Computed values

[DFT (r2SCAN)] tetragonal SrRh2Zn9 (#141): unscreened plasma energy of the conduction electrons = 3.73 eV, lowest of the three principal unscreened plasma energies = 3.67 eV, lowest plasmon energy = 12.29 eV, localized surface plasmon resonance quality factor −ε1/ε2 at 633 nm = 0.48, absorptance averaged over the solar spectrum in the opaque limit = 31 %, visible light transmission (VLT) through a 10 nm film = 25 %
[DFT (r2SCAN)] Zr2Ni2Al (P4/mbm): ρλ along the worst axis = 25.6 ×10⁻¹⁶ Ω m²
[r2SCAN+rVV10] monoclinic Au2AlTe3 (#9): C44 = 8.0 GPa, C55 = 13.0 GPa, C66 = 16.3 GPa, C15 = 6.5 GPa, C25 = -6.1 GPa, C35 = -2.3 GPa
[r2SCAN+U] FePO4·H2O (C2/c): E(VB) − E(VB−1) in the spin channel of the valence-band maximum = 0.25 eV